formula & case & method & remark & result \\
\hline
amorphous Ga-Zn mixed oxide with a molar Ga-to-Zn ratio of 1:1 & Zn atom (with a share of the trapped electrons; neighbours O at 2.00, 2.09 and 2.17 Å; nearest metal Ga at 2.44 Å; 5.45 Å from the defect) at an O vacancy holding one H (charge -1; as H on metal; the missing O was bonded to 2 Ga and 1 Zn; nearest metals Zn at 1.7 Å, Ga at 1.9 Å, Zn at 2.5 Å, Zn at 3.0 Å and Ga at 3.1 Å) & HSE06 ΔSCF on r2SCAN geometries & not checked against measurements; a learned potential made the glass; metals trap two of the electrons; includes a lasting rearrangement of the glass; without the cell's charged background, about 0.2 eV higher per unit of positive charge & Zn 2p core-level shift (CLS) from the mean Zn binding energy in the pristine film 0.00 eV \\
aqueous cleavage of the Si-O bond of Si(OH)3-OAs(OH)2 (a cluster model of arsenic-doped oxide) by HF2⁻ with NH4⁺ & 3 further explicit waters, etchant at 1 mol/L, its parts already together, associative path & LC-ωPBE-D3(BJ)/SMD//B3LYP-D4 & this method missed its lab check & ΔG of the reactant complex vs. separated reactants (25 °C) 16.6 kJ/mol; free energy of the Si–F bond-forming transition state TS1 relative to the isolated reactants at 25 °C 45.5 kJ/mol; free energy of intermediate 1 (adduct) at 25 °C with respect to the separated reactants 28.8 kJ/mol; ΔG‡(TS2, H transfer) measured from the separated reactants at 25 °C 37.5 kJ/mol; ΔG(IM2) relative to isolated reactants (adduct, T = 25 °C) 38.4 kJ/mol; relative free energy of the product complex (PC) at 25 °C, with the sum of the isolated reactants set to zero 2.0 kJ/mol \\